Simulation summary

Formula & Symmetry & Case & Theory & Remark & Result & experimental value \\
\hline
Zr3HfO8 & Pmm2 & +1% uniaxial strain along [001] & PBEsol & - & calculated band gap 4.13 eV & - \\
Ge1 Hf2 N4 & P2_1/m, no. 11 & - & LDA & - & calculated smallest direct gap 1.591 eV & - \\
C1 Si1 & R-3m, no. 166 & - & GFN1-xTB (tight binding) & - & bulk modulus 197 GPa & C1 Si1 (phase not stated): bulk modulus = 230.2 GPa (Birch-Murnaghan fit to 68.4 GPa with K0' = 4, diamond anvil cell compression) \\
In4TeSe2S & P3m1 & - & PBE+D3(BJ) & - & formation energy -0.44 eV per atom & - \\
PbSn & R-3m & +1.5% biaxial strain in the (10-10) plane & PBE & without LO-TO splitting & highest zone-center phonon frequency 71 cm⁻¹ & - \\
BaFe2P2Cl2 & C2/m & - & PBEsol+U & doubtful & density of states within about 0.2 eV of the Fermi level 0.377 states/eV per atom; spin polarisation near the Fermi level 20.95 % & - \\
NbN & P63mc & - & WC & doubtful: it includes the strain energy of another functional's geometry & energy relative to the P63/mmc structure 434.1 meV/atom & - \\
Br3 Cd1 Rb1 & Pm-3m, no. 221 & - & PBEsol & doubtful & mean electronic relative permittivity 4.296; long-wavelength refractive index (mean over directions) 2.073 & - \\
ordered In0.5Ga0.5Sb & C222, no. 21 & - & SevenNet-0 (machine-learned potential) & - & volume 26.5 Å³ per atom & - \\
Mn2ZnS3 & C2/m & Immm order & PBEsol & not the ground state & lattice constant a 6.089 Å; lattice constant b 10.67 Å; lattice constant c 3.502 Å; density 4.840 g/cm³; mean distance to the nearest neighbour 2.488 Å & - \\
Ga1 Ge1 Lu1 & Imma, no. 74 & - & revPBE+D3(BJ) & doubtful: it includes the strain energy of another functional's geometry & formation energy -0.50 eV per atom & - \\
ordered Ge0.25Si0.75O2 & Cmmm, no. 65 & (001)-plane biaxial strain: +0.5% & PBEsol & - & energy relative to the unstrained cell 0.491 meV/atom; mean in-plane stress, positive in tension 2.384 GPa & - \\